First-principles data

rVV10 run on KSnFI2 (P21/m, No. 11) finished: lowest optical phonon at the zone centre (negative if imaginary) = 32.63 cm⁻¹
PBEsol run on CaMnRuSi2 (I-4m2, No. 119) finished: lowest optical phonon at the zone centre (negative if imaginary) = 166.1 cm⁻¹
PBEsol run on HfNiSi3 (Cmmm) finished: lowest optical phonon at the zone centre (negative if imaginary) = 62.63 cm⁻¹
PBEsol run on Ti3Mo2Zn (P4/mmm, No. 123) finished: lowest optical phonon at the zone centre (negative if imaginary) = 79.58 cm⁻¹
SevenNet-0 (machine-learned potential) run on Nb6FeAs2 (P-62m, No. 189) finished: lowest optical phonon at the zone centre (negative if imaginary) = 71.79 cm⁻¹
PET-OMat-S (machine-learned potential) run on CoPtNiSi3 (R3m) finished: lowest optical phonon at the zone centre (negative if imaginary) = 90.85 cm⁻¹
PET-MAD-S 1.6 (machine-learned potential) run on Fr2Se3 (Cmc21, No. 36) finished: lowest optical phonon at the zone centre (negative if imaginary) = 13.64 cm⁻¹
r2SCAN run on La2Pd2Cu (Immm, No. 71) finished: lowest optical phonon at the zone centre (negative if imaginary) = 75.42 cm⁻¹
rVV10 run on AgBSe2 (P-1) finished: lowest optical phonon at the zone centre (negative if imaginary) = 43.45 cm⁻¹
PBEsol run on Al2AsSb (Amm2) finished: lowest optical phonon at the zone centre (negative if imaginary) = 14.95 cm⁻¹
MACE-MPA-0 (machine-learned potential) run on TiVC (I-4m2, No. 119) finished: lowest optical phonon at the zone centre (negative if imaginary) = 101.2 cm⁻¹
PET-OMat-S (machine-learned potential) run on Al2GeS (I-42d, No. 122) finished: lowest optical phonon at the zone centre (negative if imaginary) = 92.47 cm⁻¹